First-principles data

- hydroxylated α-Al2O3(0001), with 15.3 bridging OH per nm², reaction O-H* + SnMe4 → O-SnMe3* + CH4 (first ligand exchange), 1.37 nm² cell: r²SCAN+rVV10 top of the slab's occupied states referenced to vacuum before the step -5.57 eV, vacuum-referenced LUMO level of the slab prior to the reaction -0.60 eV, Δμ⊥ per cell (TS minus unreacted surface, positive toward vacuum) -0.22 e Å
- α-cristobalite SiO2(101) surface with 4.9 single silanol groups/nm², reaction O-AlCl(OH)* + H2O → O-Al(OH)2* + HCl (co-reactant's ligand exchange; following O-H* + AlCl3 → O-AlCl2* + HCl and then O-AlCl2* + H2O → O-AlCl(OH)* + HCl; the grafted Al is bonded to one O and one OH of the surface), simulation cell of area 1.63 nm²: r²SCAN+rVV10 top of the slab's occupied states referenced to vacuum before the step -8.03 eV, vacuum-referenced LUMO level of the slab prior to the reaction -1.67 eV, highest occupied level of the slab relative to the vacuum level after the reaction and removal of any gaseous product -7.58 eV, energy of the slab's lowest unoccupied state relative to the vacuum level after reaction and removal of any gas-phase product -1.38 eV